Simulation summary

PBEsol gives tetragonal ScTaO$_{4}$ in I$\bar{4}$m2, No. 119 (+1.5% uniaxial strain along [100]) a hole effective mass (harmonic mean over directions) of 1.761 mₑ, a strain energy per atom of 2.772 meV per atom and a uniaxial stress (+ tensile, − compressive) of 4.662 GPa.
PBEsol gives tetragonal BaSrZr$_{2}$O$_{6}$ in P4/mmm, No. 123 a formation energy of -3.39 eV atom⁻¹.
r2SCAN predicts that TaNb3Si3Ge in Pm has a minimum first-shell coordination distance d$_{min}$ of Ta of 2.597 Å and a d$_{max}$ from Ta to its first coordination shell of 2.783 Å.
GW (G0W0 from PBE) gives HfTiO4 in I-4m2 (+1.5% biaxial strain in the (110) plane) a calculated direct gap E$_{g}$,dir of 4.264 eV.
PBEsol predicts that KCdBi in P4/nmm (remark: without LO-TO splitting) has a highest phonon wavenumber at q = 0 (without LO–TO splitting) of 131 cm^-1.
PBEsol predicts that orthorhombic TiNb$_{2}$TaSi$_{4}$ in Pmm2, No. 25 (-2% uniaxial strain along [100]) has an atomic volume of 15.3 Å^3/atom.
PBEsol gives tetragonal Lu$_{2}$AsPO$_{8}$ in I$\bar{4}$m2, No. 119 an elastic stiffness coefficient c$_{33}$ of 371.0 GPa and an elastic stiffness coefficient c$_{44}$ of 74.85 GPa.
PBE gives monoclinic Ag$_{11}$CuSn$_{4}$ in Pm, No. 6 (-1% biaxial strain in the (001) plane) an a-axis lattice constant of 5.166 Å, a length of lattice vector b of 4.747 Å, a c-axis lattice parameter of 12.33 Å, a density of 9.475 g/cm^3, a ⟨d$_{NN}$⟩ of 2.925 Å and a minimum first-shell coordination distance d$_{min}$ of Ag of 2.877 Å.